Simulation summary

Within PET-OMat-S (machine-learned potential), Cu$_{2}$Si in Immm is found to have a Voigt–Reuss–Hill shear modulus of 33.65 GPa, a Young's modulus (Voigt–Reuss–Hill average) of 92.97 GPa, a Poisson's ratio (Voigt–Reuss–Hill average) of 0.381, a v$_{L}$ (polycrystal) of 5.005 km/s, a v$_{t}$ (polycrystal) of 2.192 km/s and a Θ$_{D}$ (elastic) of 319.6 K.
TiIn in P4/mmm was studied in TM, where its volume per atom equals 18.6 Å^3/atom.
Within PBEsol+D3(BJ), Mg$_{3}$ZnS$_{4}$ in R$\bar{3}$m is found to have a calculated electronic band gap of 1.81 eV.
NiCu$_{2}$Zn in Fm$\bar{3}$m was studied in mBEEF, where its N(E) within ~0.2 eV of E$_{F}$ equals 0.417 states/eV per atom and its Fermi-surface average of v$_{F}$ equals 7.646 10⁵ m/s.
Li2SiN2 in I4/mmm (on the lattice of Li2CN2) was studied in B3PW91, where its calculated electronic band gap equals 1.89 eV.
Cu3VS3Te in R3m was studied in PET-OMAD-S (machine-learned potential), where its Voigt–Reuss–Hill shear modulus equals 27.20 GPa, its Young's modulus (Voigt–Reuss–Hill average) equals 68.17 GPa, its C11 equals 81.45 GPa, its C12 equals 24.18 GPa, its C13 equals 31.65 GPa and its C33 equals 76.39 GPa.
LaGaSe2 in R-3m was studied in PBEsol, where its volume per atom equals 28.1 Å^3/atom.
Within r2SCAN, TaW2 in Cmcm (on the lattice of TaNb2) (remark: without LO-TO splitting) is found to have a top zone-centre optical mode of 177 cm^-1.